DFT-r2SCAN gives the O-O pair (interstitial O) in Cu (Fm-3m) (108-site supercell) (remark: not checked against measurements; only an order of magnitude, with no vibrational entropy) a base-10 logarithm of the mass-action constant for pair formation at 100 °C (dilute solution, concentrations per host atom) of 5.4 and a base-10 logarithm of the mass-action constant for pair formation at 400 °C (dilute solution, concentrations per host atom) of 3.4.
rev-vdW-DF2 predicts that substitutional Zn at the Ir site 0.8 Å below the Si-terminated IrSi(011) surface (c > a > b cell setting) has a h_Zn above the clean-surface top atomic plane of -0.57 angstrom, a Zn offset from the lattice site of 0.38 angstrom, a distance between Zn and the closest Si atom of 2.49 angstrom, a distance between Zn and the closest Ir atom of 2.69 angstrom, a QTAIM charge of Zn of 0.36 e and a maximal displacement magnitude among host atoms of 0.31 angstrom.
rev-vdW-DF2//r²SCAN+rVV10 gives (cyclopentadienyl)tris(dimethylamido)hafnium adsorbed on amorphous SiO2 with 4.1 Si-CH3 groups/nm² (1.45 nm² periodic slab model) (remark: not checked against measurements; one patch of a glass that a learned potential made; the slab may have a lower form) a molecular adsorption energy (negative if bound) of -0.70 eV.
B3LYP-D4/C-PCM with no outer waters gives [SbF2(OH)2]− in water (seesaw geometry, singlet state) a r(O–H) for the most positive H of 0.972 angstrom, a ZPE of 74.2 kJ/mol and a CN of Sb of 4.
DFT-HSE06 gives the oxygen–nitrogen complex (O_i–N_i) in 4H-silicon carbide (4H polytype, charge 0, spin 1/2, about Cs symmetry, nucleus: O with 1 C at 1.36 Å and 3 Si at 1.81 to 2.10 Å, part of the defect, 2.11 Å from the atom with the most spin) (remark: this charge is never the stable one) a Fermi contact hyperfine coupling a_iso of ¹⁷O of -6.40 MHz, a uniaxial hyperfine constant b of the oxygen-17 nucleus (A∥ = a + 2b) of -14.4 MHz, a ¹⁷O C_Q of -7.78 MHz, an asymmetry parameter η of 0.01, a site spin magnetisation (Voronoi-cell integration) of 0.074 electrons and a s contribution to the site's PAW-sphere spin magnetisation of 0.001 electrons.
rev-vdW-DF2 predicts that Al_Ni in FM Ni(100) (site depth 1.7 Å) has a h_Al above the clean-surface top atomic plane of -1.69 angstrom, an Al offset from the lattice site of 0.00 angstrom, a distance between Al and the closest Ni atom of 2.46 angstrom, a QTAIM charge of Al of 1.97 e, a change in the slab's magnetic moment of -2.5 μB and a maximal displacement magnitude among host atoms of 0.04 angstrom.
DFT-HSE06 gives interstitial O in amorphous Ga-Zn oxide (Ga:Zn = 1:5) (at a site where it rests at charge 0 as a peroxide ion, with O bonded to Zn at 1.90 Å, Zn at 1.97 Å, and O bonded to Zn at 2.07 Å, Zn at 2.08 Å, Fermi level at the conduction band minimum, against ½O2) (remark: a learned potential made the glass; not checked against measurements, and a related check on crystals missed; one site in one model) a defect formation energy, q = 0 of 0.83 eV and a defect formation energy, q = -2 of -1.40 eV.
B2GP-PLYP-D3(BJ)//ωB97X-D3(BJ) predicts that the gas-phase electron–NiOBr collision process yielding the NiO⁺ fragment ion, a neutral Br atom and 2 free electrons (remark: not checked against measurements) has a thermochemical reaction threshold ΔE(0 K) of 11.58 eV.
transition-state theory on CCSD(T)//PBE0-D3(BJ) gives the gas-phase reaction PMe3 + HF → PMe2F + CH4 (remark: not checked against measurements; the barrier from the reactants' complex may be much higher) a log10 of the rate per molecule in s⁻¹ at a co-reactant partial pressure of 100 Pa and 200 °C of -25.3, a log10 of the rate per molecule in s⁻¹ at a co-reactant partial pressure of 100 Pa and 300 °C of -20.3 and a log10 of the rate per molecule in s⁻¹ at a co-reactant partial pressure of 100 Pa and 400 °C of -16.7.
r²SCAN with a full core hole predicts that an O atom (neighbours Ga at 1.85 Å (which has 4 O), Ga at 1.93 Å (5 O), In at 2.23 Å (5 O); 2.57 Å from the defect) at an O vacancy (charge 0; the missing O was bonded to 1 In, 1 Ga and 1 Zn; nearest metals Zn at 1.7 Å, In at 1.8 Å, Ga at 2.4 Å, Zn at 2.9 Å and In at 3.2 Å) in amorphous In-Ga-Zn oxide (In:Ga:Zn = 2:1:2) (1 eV broadening, energy scale calibrated to ZnO's measured peak) (remark: such values missed their lab check; a learned potential made the glass) has a photon energy at which the O K-edge absorption cross section first reaches 0.25 Mb of 531.96 eV, a spectral centroid E_c of the oxygen K-edge absorption in the range 528 to 548 eV of 538.76 eV, an O K-edge XAS peak position (1st of 4 peaks) of 534.3 eV, an energy position of oxygen K-edge XANES peak 2 of 4 of 538.4 eV, an oxygen K-edge NEXAFS peak position (3rd peak out of 4) of 541.6 eV and an energy of the 4th of 4 peaks in the oxygen K-edge X-ray absorption spectrum of 543.8 eV.
scalar-relativistic PBE0 gives the isolated neutral Si–Nb diatomic system (CM-frame energies, classical scattering off the repulsive wall of the lowest electronic state found) (remark: not checked against measurements) a momentum-transport cross section for collisions at 100 eV of 3.79 Å², a momentum-transport cross section for collisions at 300 eV of 2.26 Å², a momentum-transport cross section for collisions at 1000 eV of 1.09 Å² and a momentum-transport cross section for collisions at 3000 eV of 0.518 Å².
harmonic transition-state theory on optB88-vdW//rev-vdW-DF2 gives the reaction Mo((CH3)3CN)2(N(CH3)2)* → Mo((CH3)3CN)2* + N(CH3)2* on Si-terminated hexagonal MoSi2(10-11) (remark: the same calculation in rev-vdW-DF2 missed its lab check on barriers) a base-10 logarithm of the forward reaction rate constant in s⁻¹ at 200 °C of 10.4, a base-10 logarithm of the forward reaction rate constant in s⁻¹ at 300 °C of 10.9, a base-10 logarithm of the forward reaction rate constant in s⁻¹ at 400 °C of 11.2 and a log10(k_rev/s⁻¹) at 300 °C, per site at unit coverages of 7.4.
LAK on r²SCAN geometries gives a Ga atom (bonded to 4 O; 2.99 Å from the defect) at an O vacancy holding one H (charge +1; as H on metal; the missing O was bonded to 2 In and 1 Ga; nearest metals In at 2.0 Å, In at 2.1 Å, Ga at 3.0 Å, In at 3.3 Å and Zn at 3.3 Å) in amorphous multicomponent oxide with In, Ga and Zn cations in a mole ratio of 1:2:1 (remark: such values missed their lab check; a learned potential made the glass) a ⁷¹Ga quadrupole coupling constant (C_Q) of 45.9 MHz.
ωB97M-V without VV10//ωB97X-D3(BJ) gives gaseous [AlF3]2 (name: aluminium trifluoride dimer) a dipole moment of 0.01 D.
ωB97X-D3(BJ) predicts that gaseous CoCl2Br⁺ (quartet, rearranged, cation of: bromodichlorocobalt) has a shortest Co–Cl interatomic distance of 2.058 angstrom and a Co–Br distance of 2.614 angstrom.
ωB97M-V//ωB97X-D3(BJ) predicts that the gas-phase dissociation TaCl5(py)⁺ → TaCl4(py) + Cl⁺ (py: pyridine) (remark: not checked against measurements) has an E_diss at 0 K of 7.13 eV.
rev-vdW-DF2 gives CH3CH(CH3)O on γ-phase TiAl(110) with Al termination (periodic surface cell of 1.37 square nanometres) a work function at a coverage of 2.9 per nm² of 3.07 eV, a q_Bader per adsorbate (average, 2.9 nm⁻²) of -1.00 e, a work function at a coverage of 3.7 per nm² of 2.90 eV, a q_Bader per adsorbate (average, 3.7 nm⁻²) of -0.99 e, a work function at a coverage of 4.4 per nm² of 2.83 eV and a q_Bader per adsorbate (average, 4.4 nm⁻²) of -0.98 e.
r²SCAN + Landauer transport predicts that the Ta impurity in a Σ3(110) twist boundary of BCC Mo (substituted for Mo, areal solute concentration 2.37 atoms/nm²) (remark: this method missed its lab check on pure metals' clean boundaries; the solute hardly binds there; the solute's site lies off the boundary plane; may not be converged) has a solute-induced increase in specific grain boundary resistance of 0.048 fΩ m², an areal resistance of 0.808 fΩ m², a mean electron reflectivity of 48.3 % and an area-normalized Landauer conductance of 0.5978 ×10¹⁵ S/m².
DFT-r2SCAN gives the Σ13 (111) twist grain boundary in fcc Al a distance from the centre of the largest interstitial void to the nearest atomic nucleus of 2.04 angstrom.
r²SCAN+rVV10//rev-vdW-DF2 gives the reaction IrI3* → IrI2* + I* on Al/Ir-terminated IrAl(110) (remark: this method puts whole depositions too far uphill) a Δ_rE for separately adsorbed species of -0.49 eV.
transition-state theory on optB88-vdW//r²SCAN+rVV10 predicts that HfCl4 adsorbed on a full inhibitor layer of (dimethylamino)trimethylsilane (bound by SiMe3(NMe2) → SiC5H14N* + ½ H2; 2.0 per nm²), less one molecule per cell, on pristine W(110) (at a gas pressure of 10 Pa, in a 1.48 nm² simulation cell) (remark: not checked against measurements; with estimated vibrations) has a base-10 logarithm of the equilibrium fractional coverage of the intact adsorbate at 250 °C, without reactions of 0.0.
ωB97M-V//ωB97X-D3(BJ) predicts that the gas-phase formation of Ir(C2H5)Cl2 and Zn(C2H5)Cl from IrCl3 and Zn(C2H5)2 via ligand exchange (remark: not checked against measurements; strong spin-orbit coupling is left out) has a Δ‡H at 298 K (triplet PES, referenced to separated reactants) of -68.4 kJ/mol.
transition-state theory on PBE0-D3(BJ) predicts that the gas-phase reaction MoCl5 + H2O → MoCl4(OH) + HCl (remark: not checked against measurements; the barrier from the reactants' complex may be much higher) has a log10 of the rate per molecule in s⁻¹ at a co-reactant partial pressure of 100 Pa and 200 °C of 0.7, a log10 of the rate per molecule in s⁻¹ at a co-reactant partial pressure of 100 Pa and 300 °C of 1.0 and a log10 of the rate per molecule in s⁻¹ at a co-reactant partial pressure of 100 Pa and 400 °C of 1.3.
r²SCAN+rVV10//rev-vdW-DF2 gives the reaction CH3C(C)CHC(CH2)CH2* + O* → CH3C(C)CC(CH2)CH2* + OH* on Ru(10-15) (remark: the same calculation in rev-vdW-DF2 missed its lab check) a reaction barrier referenced to the separately adsorbed reactants of 1.72 eV.